Computed values

## BeHg2Zn2Te5 in R3m
HSE06 results
ΔEf: -0.40 eV atom⁻¹

## GeS2 (germanium disulfide) in I-42d, -2.4% strain applied along the [110] axis
MACE-MPA-0 (machine-learned potential) results
lowest Γ-point phonon frequency excluding acoustic modes (imaginary reported as negative): 81.42 cm^-1

## TbRu2B2 in I4/mmm
LDA results
N(E) within ~0.2 eV of EF: 2.030 states/eV per atom
spin polarization P close to the Fermi level: -73.46 %
highest spin magnetic moment among all atomic sites: 5.905 μB

## InAl3N4 in Pmm2
SevenNet-l3i5 (machine-learned potential) results
volume per atom: 11.8 A^3/atom

## GaFe2B2 in P2/m
LDA results
magnetic moment per atom: 0.55 Bohr magnetons per atom

## β-Cr2N in P-31m
SCAN+rVV10 results
ΔEf: -0.24 eV atom⁻¹
experimental value: formation enthalpy = -114.2 kJ/mol (hexagonal, 298 K)

## CaNiPN in P4/nmm
vdW-DF-cx results
volume per atom: 13.3 A^3/atom

## AlLuY2O in P4/mmm
PBEsol results
remark: without LO-TO splitting
ω_max(Γ): 434 cm^-1